formula & space group & theory & remark & top zone-centre optical mode [cm⁻¹] \\
\hline
Cd3Zn3S2Se4 & P3m1 & Stillinger-Weber (force field) & without LO-TO splitting & 422 \\
Au1 Cs5 O2 Se1 & P4/mmm & MACE-MPA-0 (machine-learned potential) & without LO-TO splitting & 508 \\
Ir1 Rb4 S4 & C2/m & r2SCAN & not the ground state; without LO-TO splitting & 376 \\
C4 Si3 Zr1 & Amm2 & MACE-MPA-0 (machine-learned potential) & without LO-TO splitting & 758 \\
Pb7S3SeTe3 & R3m & SevenNet-0 (machine-learned potential) & without LO-TO splitting & 207 \\
Mg1 Sc1 Ta1 & I4mm & MACE-MPA-0 (machine-learned potential) & without LO-TO splitting & 207 \\
Ba1 F6 Rb1 Rh1 & F-43m & PBEsol & without LO-TO splitting & 542 \\
Au2 Ba3 P4 & C2/m & PET-OMat-S (machine-learned potential) & without LO-TO splitting & 379 \\
Ag2 Mg2 Sb4 Sr3 & P-3m1 & PBEsol & without LO-TO splitting & 245 \\
ordered Hg0.5Cd0.5S & R3m & Stillinger-Weber (force field) & without LO-TO splitting & 370 \\
Cs2 La1 O6 Ru1 & Fm-3m & MACE-MPA-0 (machine-learned potential) & without LO-TO splitting & 666 \\
C9H5N & P-1 & PET-MAD-S 1.6+D3(BJ) (machine-learned potential) & without LO-TO splitting & 3200 \\
Ba2ScAgO4 & P4/mmm & PBEsol & without LO-TO splitting & 620 \\
As1 Se1 U1 & I4/mmm & SevenNet-l3i5 (machine-learned potential) & without LO-TO splitting & 168 \\
Mg1 O7 Pb2 Si2 & P-42_1m & SevenNet-0 (machine-learned potential) & without LO-TO splitting & 991 \\
Fe5Pd & P-3m1 & EAM (force field) & without LO-TO splitting & 252 \\